DFT results

Crystal, Symmetry, Case, Functional, Remark, Result
quartz (silicon(IV) oxide), #154, "hafnium substituting for silicon adjacent to boron substituting for silicon, charge 0, spin 1/2, about C1 symmetry, nucleus: O with 1 B at 1.49 Å and 1 Si at 1.65 Å, 2.09 Å from the atom with the most spin", HSE06, -, Fermi contact hyperfine coupling a_iso of ¹⁷O -36.7 MHz; A_dip(¹⁷O) (A∥ = A_iso + 2A_dip) -68.9 MHz; eQV_zz/h at the ¹⁷O nucleus 8.13 MHz; electric field gradient asymmetry parameter 0.45; atomic spin population (Voronoi partitioning) 0.409 electrons; s-orbital spin population in the atom's PAW sphere 0.008 electrons
baddeleyite-type hafnium(IV) oxide, -, "zirconium substituting for hafnium adjacent to niobium substituting for hafnium, charge 0, spin 1/2, about C1 symmetry, nucleus: O with 1 Nb at 2.00 Å and 2 Hf at 2.07 to 2.13 Å, 2.0 Å from the atom with the most spin", r²SCAN on HSE06 geometries, "the sign means little, as η is near 1", eQV_zz/h at the ¹⁷O nucleus 1.49 MHz